Al3BN4 [P-6m2]; HSEsol; calculated Eg 3.47 eV
β-NiMn; WC; net spin moment 2.14 μB/atom
Mg3Cu2Zn2P4 [P-3m1, no. 164]; r²SCAN; V/N 16.2 A^3/atom
Sc2VAsO8 [I-4, no. 82], +1% uniaxial strain along [001]; HSE; avg. transverse strain εT -0.217 %
CTe2 [Pbcn]; DD-r²SCANH; calculated direct band gap 2.004 eV
R-phase NiTi [P-3, no. 147], -1% biaxial strain in the (0001) plane; HSE; density of states within about 0.4 eV of the Fermi energy 0.678 states/eV per atom
Ta2Nb2Ir5 [Immm, no. 71]; HSE; V/N 15.7 A^3/atom
Co4Cu5Ni [P2/m, no. 10], -0.8% uniaxial strain along [100]; r²SCAN; lattice parameter a 4.450 Å; cell parameter along the b axis 2.449 Å; lattice parameter c 10.48 Å; ρ 9.098 g/cc; avg. NN distance rNN 2.432 Å; minimum first-shell coordination distance d_min of Cu 2.437 Å